Calculated properties

At the r²SCAN+rVV10 level, wurtzite AlN doped with 16.7% Gd on the cation sites ((0001)-oriented film at +3% epitaxial strain, biaxial, one Al40Gd8N48 special quasirandom structure, uniform switching through the hexagonal layered (h-BN-type) phase) shows a ferroelectric polarization Ps along c, half of the total reversal 2P_s of 106.6 μC/cm2, a mean distance moved by the anions relative to the cations of 1.038 Å and an effective charge of an anion over its travel of -3.06 e. At the PBE0-D3(BJ) level, the gas-phase reaction Mg(dmap)2 → Mg(dmap) + dmap (dmap: 1-dimethylamino-2-propoxo) (remark: not checked against measurements) shows a bond dissociation enthalpy at 298 K of 459.3 kJ mol⁻¹ and a ΔS_rxn at 298 K and 1 bar of 221 J/(mol K). According to HSE06 hybrid DFT, free-standing 2H-WS2 monolayer with an adsorbed Y atom (remark: the same atoms are lower as another defect; not checked against measurements) has a neutral formation energy referenced to hcp Y of 2.59 eV. At the ωB97M-V/SMD//B3LYP-D4 with no outer waters and a literature proton hydration energy level, [MgF(H2O)5]⁺(aq) = [MgF(OH)(H2O)4](aq) + H⁺(aq) (remark: this method missed its lab check; the method's mean absolute error on like measurements is 4.1 log units) shows a −log₁₀ Ka (T = 25 °C) of 13.8 and a standard molar Gibbs energy of reaction at 25 °C of 78.9 kJ mol⁻¹. According to DFT-LDA, wurtzite AlN with Lu on 16.7% of the cation sites ((0001) film at -2% biaxial strain, one quasi-random Al40Lu8N48 cell) (remark: not checked against measurements) has a longitudinal sound velocity v33^D of 8.34 km/s. According to PBEsol ΔSCF on r²SCAN geometries, the complex formed by carbon at the nitrogen position and a nitrogen vacancy defect in wurtzite AlN (space group P63mc) (charge +2, atom: C with 4 Al at 1.85 to 1.94 Å, part of the defect) (remark: such values missed their lab check) has a C 1s binding energy minus that of carbon substituting for nitrogen in charge state -1 of 1.89 eV. At the rev-vdW-DF2//r²SCAN+rVV10 level, Si(110), with one H on each top Si atom, after replacing 7.2 H per nm² by Cl (1.25 nm² cell) (remark: r2SCAN+rVV10 missed its lab check on level shifts) shows a vacuum potential energy step change from the unmodified surface, relative to the deep-slab potential of 1.03 eV. At the r2SCAN meta-GGA level, a Zn atom (bonded to 4 O at 1.97 to 2.02 Å) in amorphous In-Zn-O with In:Zn = 1:1 (pristine structure from quench run 2) (remark: such values missed their lab check; a learned potential made the glass; the sign means little, as η is near 1) shows a zinc-67 quadrupolar coupling C_Q of 20.0 MHz and an electric-field-gradient (EFG) asymmetry η of 0.91. According to ωB97X-D3(BJ), the SiCl(CH3)3 + SiH3OH → Si(CH3)3(OSiH3) + HCl transition state (gas phase) (singlet path; second reactant: a molecular model of a lone silanol, in its smallest model; surface modeled: silica) has a length of the forming H–Cl bond of 2.00 Å and a Mayer bond order of the developing hydrogen–chlorine bond of 0.16. According to harmonic transition-state theory on rev-vdW-DF2, the elementary step Ru(cyclo[CCHCHCHCH])(ads) → Ru(ads) + cyclo[CCHCHCHCH](ads) on the Ru(10-15) surface (remark: this method missed its lab check on barriers) has a log10(kf/s⁻¹) at 200 °C of 3.1, a log10(kf/s⁻¹) at 300 °C of 4.8, a log10(kf/s⁻¹) at 400 °C of 6.0 and a log10(k_rev/s⁻¹) at 300 °C, per site at unit coverages of 3.9. According to r2SCAN meta-GGA, a dangling bond on an As atom back-bonded to one As, one Ga and one In, near the interface between Al2O3 and In0.5Ga0.5As(001) terminated by As (1.4 Å into the In0.5Ga0.5As from interface 2, the lower As-terminated (001) face of In0.5Ga0.5As against Al2O3, total charge 0, reaction: among the atoms of As• + HCl, a step that breaks As-H and forms As-H) (remark: one path at one site in one model; a more direct path may be much lower; not checked against measurements) has an ETS − EIS of 1.49 eV and an ETS − EFS of 1.61 eV. According to LAK on r²SCAN geometries, an O atom (bonded to 1 In, 1 Ga and 2 Zn; 3.63 Å from the defect) at an O vacancy (charge 0; the missing O was bonded to 1 In, 1 Ga and 1 Zn; nearest metals Ga at 1.7 Å, Zn at 1.8 Å, In at 2.4 Å, Zn at 3.2 Å and In at 3.4 Å) in amorphous InGaZnO4 (remark: such values missed their lab check; a learned potential made the glass) has a ¹⁷O quadrupolar coupling constant C_Q of -2.62 MHz. According to ωB97M-V//ωB97X-D3(BJ), the gas-phase dissociation HfCl(OMe)3⁻ → Hf(OMe)3⁻ + Cl (remark: not checked against measurements; the ion is at best metastable; a dipole-bound anion wouldn't show in this basis) has a D(0 K) of 4.83 eV. According to r²SCAN-D4//ωB97X-D3(BJ), the gas-phase ion-pair formation e⁻ + Re(O)Me → ReO⁻ + CH3⁺ + e⁻ (remark: not checked against measurements) has a thermochemical threshold at 0 K of 12.00 eV. According to HSE06-D3(BJ) on r²SCAN+rVV10 geometries, a bilayer of H-MoSTe (S-Mo-Te from the bottom) on MoSe2 in AbA AcA stacking (stacking listed bottom to top, anions in uppercase, layers strained to a common in-plane lattice constant) (remark: not checked against measurements; sensitive to the layer spacing, which this method didn't relax) has a total energy minus that of the AbA BaB stacking sequence of 125.96 meV per unit cell. According to DFT-LDA, ZrO2, antipolar o-phase (Pbca), Al on 6.25% of cation sites, 1.56% of O sites vacant for charge compensation and another 1.56% of O sites vacant without compensation (zero external stress, random alloy modelled by one Zr30Al2O62 SQS) (remark: not checked against measurements) has a relative energy (polar Pca2_1 phase = 0) of 17.1 meV per formula unit. At the PBE0-D3(BJ)//ωB97X-D3(BJ) level, the gas-phase dissociative electron attachment e⁻ + NbCl4(SMe) → NbCl3(SMe) + Cl⁻ (remark: not checked against measurements) shows a thermochemical threshold at 0 K of -0.61 eV. At the binary-encounter-Bethe (BEB) theory on Hartree-Fock orbitals with an ωB97M-V threshold level, gaseous Co(CO)(NO) (name: carbonyl(nitrosyl)cobalt) (remark: not checked against measurements; its ionization threshold is unsure; Hartree-Fock's electronic state may differ from DFT's; spin-contaminated) shows a peak electron-impact TICS of 8.09 Å² and an electron energy at which the ionization cross section peaks of 104 eV. At the r²SCAN with HSE06 band edges level, lanthanum at the silicon position in tetragonal GeSi3 (space group P-4m2) (at the 2g position of the ordered alloy, a site surrounded by 2 Si and 2 Ge atoms at 2.38 Å on average) (remark: a charge may not be stable; this method missed its lab check on levels) shows an E_ZPL (hole capture, initial charge -1) of 0.60 eV, a relaxation energy for hole capture in charge state -1 of 0.16 eV, an average vibrational quantum for hole capture by a center of charge -1 of 22 meV, a classical energy barrier for hole capture by multiphonon emission at charge -1 of 0.30 eV and a free-to-bound emission linewidth at room temperature (hole capture in charge state -1) of 0.22 eV. At the r2SCAN meta-GGA level, the silicon adatom on a (011)-oriented, Si-terminated surface of MnP-structure RhSi (bulk-truncated surface, most stable termination) (remark: not checked against measurements) shows a Vineyard pre-exponential factor of the jump rate across [100] of 1.1 THz and a magnitude of the imaginary frequency at the saddle point, across [100] of 2.2 THz. At the ωB97M-V//ωB97X-D3(BJ) level, the AsO(OH) + OH dissociation channel of the isolated AsO(OH)2 molecule (remark: not checked against measurements) shows a bond strength (BDE, 0 K) of 1.50 eV. At the HSE06 hybrid DFT level, Hg on Si's site in 4H-SiC (space group P63mc) (on the hexagonal site of Si, net spin 3 μB at charge +1 and 2 μB at charge 0) shows a trap level Et − Ev (0/+1) of 0.53 eV and a trap depth Ec − Et (0/+1) of 2.61 eV. At the r2SCAN meta-GGA level, an O atom (bonded to 2 In and 1 Ga; 3.71 Å from the defect) at an O vacancy holding two H (charge +2; as one H on metal and a hydroxyl; the missing O was bonded to 3 In and 1 Zn; nearest metals Zn at 1.9 Å, In at 2.1 Å, In at 2.2 Å, In at 2.4 Å and In at 3.6 Å) in amorphous In-Ga-Zn oxide (In:Ga:Zn = 4:1:1) (remark: such values missed their lab check; a learned potential made the glass) shows a ¹⁷O quadrupolar coupling constant C_Q of 4.92 MHz and an electric-field-gradient (EFG) asymmetry η of 0.86. At the r2SCAN meta-GGA level, an O atom (bonded to 2 In and 2 Zn at 2.07 to 2.18 Å) in amorphous indium gallium zinc oxide with an atomic ratio of In:Ga:Zn = 2:1:1 (pristine structure from quench run 5) (remark: such values missed their lab check; a learned potential made the glass) shows a ¹⁷O quadrupolar coupling constant C_Q of -3.42 MHz and an electric-field-gradient (EFG) asymmetry η of 0.62. At the ωB97X-D3(BJ) level, gaseous IrBr2⁺ (quintet, cation of: iridium dibromide) (remark: a ground state's spin is unsure) shows a zero-point vibrational energy (ZPVE) of 0.041 eV. At the transition-state theory with Eckart tunneling on ωB97M-V//ωB97X-D3(BJ) level, Si(CH3)4 + BH3 → SiH(CH3)3 + BH2CH3 (gas-phase ligand exchange) (remark: not checked against measurements) shows a base-10 logarithm of the limiting high-pressure rate constant k∞ in cm³ molecule⁻¹ s⁻¹ at 100 °C of -20.9, a base-10 logarithm of the limiting high-pressure rate constant k∞ in cm³ molecule⁻¹ s⁻¹ at 200 °C of -19.3, a base-10 logarithm of the limiting high-pressure rate constant k∞ in cm³ molecule⁻¹ s⁻¹ at 300 °C of -18.3 and a base-10 logarithm of the limiting high-pressure rate constant k∞ in cm³ molecule⁻¹ s⁻¹ at 400 °C of -17.5. According to PBEsol on r²SCAN+rVV10 geometries, an unsupported 6-cation-layer HfO2 (010) slab cleaved from the monoclinic P21/c phase (after adsorption of 3 H2O per 26 Å² on each of the two surfaces) (remark: not checked against measurements; some molecules are loosely bound and turn easily; sensitive to the arrangement of H) has a size of the vacuum-level shift from one face to the other of 0.02 eV. At the r²SCAN+rVV10//rev-vdW-DF2 level, Rh(CO)3 adsorbed on O-precovered Rh(111) with 4.0 O atoms per nm² (lateral cell area: 1.01 nm²) (remark: the same calculation in rev-vdW-DF2 missed its lab check on clean surfaces; the layer rearranges into a higher form than its reference, and a lower one may exist; the search may have missed a lower arrangement of the layer; the slab's lower magnetic state isn't used) shows a formation energy taking Rh(s), CH4(g), H2O(g) and H2(g) as the reference states of 4.24 eV and an adsorption energy difference from the bare surface (positive if weaker) of 0.55 eV. According to BEEF-vdW on rescaled rev-vdW-DF2 geometries, the Ti5Si3(0001) slab with one W atom substituted at the Ti site 1.1 Å below its Si/Ti-terminated surface (remark: the same calculation in rev-vdW-DF2 missed its lab check on pure metals; reference state: not fully relaxed) has a segregation energy relative to the equivalent site 3.8 Å below the surface (negative if this site is favored) of 0.05 eV. According to DFT (PBEsol), the band of the wag of CH2 bonded to two C (one mode per cell) at the reacting site after the step O-H* + Si(nPr)(OMe)3 → O-Si(nPr)(OMe)2* + MeOH on amorphous SiO2 with 4.1 OH per nm² (1.5 nm² cell) (remark: not checked against measurements; one small patch, and a learned potential made the glass; the product may have lower forms) has an IIR per cell (E ⊥ surface) of 1.8 km/mol. According to PBE0-D3(BJ)//ωB97X-D3(BJ), the gas-phase atomization of MoBr to Mo + Br (remark: not checked against measurements; includes a large, rough spin-orbit shift) has a bond strength (BDE, 0 K) of 3.20 eV. According to r²SCAN+rVV10, the reaction Al-O + HBr → Al-Br + H-O of one molecule with one Al-O bond in a-Al2O3 (one bond chosen as representative, 1.74 Å long, coordination 4 O at the attacked Al and 3 Al at the leaving O, angles to the bond at that O 114° and 116°) (remark: a learned potential made the glass) has a theoretical electronic gap of the cell at k = 0 before the gas molecule enters of 4.46 eV and a theoretical band gap Eg of the simulation cell (Γ point, pre-reactive complex) of 4.25 eV.